K2PbSiTe4 [C2/m, monoclinic] was studied in DFT-PBE, where its average volume per atom equals 34 Å³ per atom.